Simulation summary

* TiLa2CaO6 (#14), under uniaxial strain of -0.75% in the [010] direction: PBEsol (remark: doubtful: the differences between the cells may be largely numerical noise or rounding) average electron effective mass 1.66 m_e
* stannite-type SnZnCu2Se4, under uniaxial strain of -0.8% in the [100] direction: r2SCAN strain energy 0.215 meV/atom, longitudinal stress in uniaxial tension (+) or compression (−) -0.346 GPa
* rutile-type ZrO2 (P42/mnm): PBEsol elastic stiffness c33 450.8 GPa, elastic stiffness c44 93.54 GPa
* Nb2S3Se, sheet: PBEsol lattice parameter along the a axis 3.327 Å, cell parameter along the b axis 5.770 Å, mean NN distance 2.476 Å, thickness between the outermost atoms 3.279 Å, shortest Se–X distance (X in the first shell) 2.596 Å, longest Se bond length in the first coordination shell 2.605 Å
* Sn4Ni3Ru (#146): LDA heat of formation -0.1 eV atom⁻¹
* Al2NP (#115): PBEsol heat of formation -0.8 eV atom⁻¹
* Sc2PCl2Br (#10): PET-OMat-S+D3(BJ) (machine-learned potential) heat of formation -1.6 eV atom⁻¹
* TiSSe, sheet: WC electronic density of states near the Fermi level (within about 0.2 eV) 0.267 states/eV per atom